Computed values

Q: What does WC give for neutral Va_Ga in Cu2GaAlO4 (P-3m1) (32-site supercell)?
A: The net spin moment of the cell is 3 μB and the largest spin moment on one atom is 0.197 μB.

Task: estimate the hybrid DFT (HSE06) result for N_C (site 3 of 4) in SnSi3C4 (P3m1) (6.25% N doping) (remark: doubtful).
Answer: net spin moment of the cell 0.500 μB and largest spin moment on one atom 0.010 μB

Task: estimate the DFT (r2SCAN) result for neutral Te_Zn in Hg2ZnTeS2 (Cm) (30-site supercell).
Answer: net spin moment of the cell 0.000 μB and largest spin moment on one atom 0.000 μB

Task: estimate the r2SCAN+rVV10 result for Cd_Al in LaYAl2O6 (R32) (substituted fraction x = 1/8).
Answer: net spin moment of the cell 1 μB

Task: estimate the DFT (PBE) result for Ga_Si in Mg2SnSiN4 (C2) (substituted fraction x = 1/4).
Answer: net spin moment of the cell 0.999 μB and largest spin moment on one atom 0.178 μB

Q: What does PBEsol+D3(BJ) give for neutral Va_N (next to 1 Al and 3 Ga) in GaAlN2 (P3m1) (32-site supercell) (remark: doubtful)?
A: The net spin moment of the cell is 0.123 μB and the largest spin moment on one atom is 0.013 μB.

Task: estimate the DFT (PBEsol) result for Bi_S (site 4 of 8) in CdZn3S4 (P3m1) (4.17% Bi doping) (remark: doubtful: the moment doesn't fit the electron count, so bands are partly filled on this k-mesh).
Answer: net spin moment of the cell 0.750 μB and largest spin moment on one atom 0.207 μB

Q: What does PBEsol+D3(BJ) give for Se_Br in Mg4AsBr3Cl2 (P31m) (substituted fraction x = 1/9)?
A: The net spin moment of the cell is 1 μB and the largest spin moment on one atom is 0.210 μB.

Q: What does DFT (PBE) give for W substituting for Ga in ScGaO3 (R3c) (1 in 8)?
A: The net spin moment of the cell is 3.002 μB.

Task: estimate the DFT (PBE) result for N substituting for O (site 3 of 4) in GeSi3O8 (P2/m) (1 in 32).
Answer: net spin moment of the cell 1 μB and largest spin moment on one atom 0.545 μB

Q: What does DFT (PBEsol) give for Ag substituting for Si (6-fold site) in SnSi3O8 (Immm) (1 in 12)?
A: The net spin moment of the cell is 1 μB and the largest spin moment on one atom is 0.383 μB.

Task: estimate the r2SCAN+rVV10 result for B_C (next to 1 Si) in PbSi2C3 (P6_3mc) (substituted fraction x = 1/18) (remark: doubtful).
Answer: net spin moment of the cell 0.246 μB and largest spin moment on one atom 0.036 μB

Task: estimate the hybrid DFT (HSE06) result for a neutral As vacancy (site 2 of 3) in Al3PAs2 (C222) (24-atom cell) (remark: doubtful).
Answer: net spin moment of the cell 0.000 μB and largest spin moment on one atom 0.000 μB

Q: What does DFT (r2SCAN) give for N_O (site 10 of 10) in TaNbV2O10 (Pm) (5% N doping)?
A: The net spin moment of the cell is 1 μB and the largest spin moment on one atom is 0.529 μB.

Q: What does DFT (PBE) give for a neutral H interstitial in TiSiC2 (P63mc) (32-atom cell) (remark: doubtful)?
A: The net spin moment of the cell is 0.209 μB and the largest spin moment on one atom is 0.053 μB.

Q: What does DFT (PBEsol) give for C_N (site 4 of 6) in In3GaAl2N6 (P3m1) (substituted fraction x = 1/18) (remark: doubtful)?
A: The net spin moment of the cell is 0.120 μB and the largest spin moment on one atom is 0.035 μB.

Q: What does DFT (PBE) give for neutral Va_Sn (site 1 of 6) in Sn3GeO8 (Pmm2) (24-site supercell)?
A: The net spin moment of the cell is 3.993 μB and the largest spin moment on one atom is 0.583 μB.

Q: What does RPBE give for Te_Cl (9-fold site) in BaSrF2ClI (Pm) (25% Te doping)?
A: The net spin moment of the cell is 1 μB and the largest spin moment on one atom is 0.404 μB.

Q: What does DFT-LDA give for neutral Ir_Hf (10-fold site) in Hf2IrAgSn2 (R3m) (24-site supercell) (remark: doubtful: the moment doesn't fit the electron count, so bands are partly filled on this k-mesh)?
A: The net spin moment of the cell is 0.548 μB and the largest spin moment on one atom is 0.212 μB.

Q: What does DFT (PBE) give for neutral Va_P (next to 3 Al and 1 Ga) in GaAlP2 (R3m) (28-site supercell)?
A: The net spin moment of the cell is 0.999 μB and the largest spin moment on one atom is 0.192 μB.

Q: What does DFT (r2SCAN) give for a neutral Na vacancy in NaLiTa2O6 (R3) (40-atom cell)?
A: The net spin moment of the cell is 1 μB and the largest spin moment on one atom is 0.086 μB.

Q: What does DFT (PBE) give for P_S (next to 2 Zn) in MgCd2ZnS2O2 (Amm2) (substituted fraction x = 1/8)?
A: The net spin moment of the cell is 0.945 μB and the largest spin moment on one atom is 0.220 μB.

Q: What does rev-vdW-DF2 give for Hg_Na (site 2 of 2) in Na2TaNbO6 (C2) (16.7% Hg doping)?
A: The net spin moment of the cell is 1 μB and the largest spin moment on one atom is 0.370 μB.

Q: What does PBE+D3(BJ) give for N_S (site 3 of 8) in ZrSnS4 (P3m1) (substituted fraction x = 1/24) (remark: doubtful)?
A: The net spin moment of the cell is 0.999 μB and the largest spin moment on one atom is 0.509 μB.